DFT-PBEsol predicts that GaInN2 (space group P3m1) has an E_form of -0.3 eV/atom.
MACE-MPA-0 (machine-learned potential) gives YPbPTe (space group P4/mmm) an E_form of -0.7 eV/atom.
r²SCAN+rVV10 gives GeSiS4 (space group P-4m2) an E_form of -0.6 eV/atom.
DFT-PBE gives YFeNi4C8 (space group F-43m) an E_form of 0.8 eV/atom.
PET-MAD-S 1.6 (machine-learned potential) gives Al2AsSb (space group P4/mmm) an E_form of 0.0 eV/atom.
PET-MAD-S 1.6 (machine-learned potential) gives a nanosheet of Re2Mo2S5Se3 an E_form of -0.6 eV/atom.
MACE-MPA-0 (machine-learned potential) gives B5AlN5P (space group P3m1) an E_form of -0.7 eV/atom.
DFT-PBEsol predicts that CoAuSn8 (space group C222) has an E_form of -0.1 eV/atom.
DFT-PBE gives Cu3S2Se (space group P-6m2) (remark: doubtful: it includes the strain energy of another functional's geometry) an E_form of -0.2 eV/atom.
DFT-r2SCAN predicts that KLaSn2O6 (space group P4/mmm) has an E_form of -2.4 eV/atom.
PET-OMAD-S (machine-learned potential) gives B2 titanium aluminide (space group Pm-3m) an E_form of -0.3 eV/atom. In the lab, TiAl (P4/mmm) shows a formation enthalpy of -75 kJ/mol, or -0.39 eV/atom.
DFT-PBEsol gives ScAlN2 (space group P-3m1) an E_form of -1.7 eV/atom.
SevenNet-l3i5 (machine-learned potential) gives Ga4Sb3N (space group P-43m) an E_form of 0.1 eV/atom.
revTPSS predicts that InVSi2S2 (space group P4mm) (remark: doubtful: it includes the strain energy of another functional's geometry) has an E_form of -0.2 eV/atom.
DFT-PBEsol gives Nb2W5 (space group C2/m) an E_form of -0.1 eV/atom.
MACE-MPA-0 (machine-learned potential) gives NbGe2 (niobium digermanide) (space group Pnma) an E_form of -0.3 eV/atom. Experiment gives NbGe2 (hexagonal, P6222) a formation enthalpy of -87.1 kJ/mol, or -0.301 eV/atom (298 K, derived from disproportionation temperature and thermodynamic data).
SevenNet-l3i5 (machine-learned potential) gives LiNiGa2 (space group Fm-3m) an E_form of -0.4 eV/atom.
MACE-MPA-0 (machine-learned potential) predicts that Ti6MgAlC2 (space group P4/mmm) has an E_form of -0.5 eV/atom.
DFT (LDA) predicts that Fe2PtCo (space group Pmm2) (remark: doubtful: it includes the strain energy of another functional's geometry) has an E_form of 0.0 eV/atom.
DFT-PBEsol gives Zn4P2S (space group P4/mmm) an E_form of 0.0 eV/atom.
MACE-MPA-0 (machine-learned potential) gives GaYBN3 (space group P3m1) an E_form of -0.4 eV/atom.
DFT-r2SCAN predicts that Cd4Zn2S5Te (space group P3m1) (remark: doubtful: it includes the strain energy of another functional's geometry) has an E_form of -0.8 eV/atom.
PET-MAD-S 1.6 (machine-learned potential) gives GaB3N3As (space group Pmm2) (remark: doubtful: it includes the strain energy of another functional's geometry) an E_form of -0.2 eV/atom.
DFT (LDA) gives MgAl2H8 (magnesium aluminum hydride) (space group P-3m1) an E_form of -0.1 eV/atom. Measurements on it find a formation enthalpy of -23.1 kcal/mol, or -0.0911 eV/atom.
PET-MAD-S 1.6+D3(BJ) (machine-learned potential) gives Mg2SnGeN4 (space group Pc) an E_form of -0.7 eV/atom.
DFT-PBE predicts that Ba3HfPb2O9 (space group P4/mmm) (remark: doubtful: it includes the strain energy of another functional's geometry) has an E_form of -2.2 eV/atom.
DFT-PBEsol gives CuGaS2 (copper gallium disulfide) (space group R-3m) an E_form of -0.4 eV/atom.
DFT (LDA) gives MoWS4 (space group P-6m2) (remark: doubtful: it includes the strain energy of another functional's geometry) an E_form of -1.1 eV/atom.
DFT-PBEsol predicts that Pd2GeSi (space group P21) has an E_form of -0.4 eV/atom.
SevenNet-l3i5 (machine-learned potential) gives Cd2SSe (space group Amm2) (remark: doubtful: it includes the strain energy of another functional's geometry) an E_form of -0.4 eV/atom.
DFT-r2SCAN predicts that SnSi2CGe2 (space group Cm) has an E_form of 0.3 eV/atom.
DFT-PBE predicts that AgInSb2 (space group C2/m) has an E_form of 0.1 eV/atom.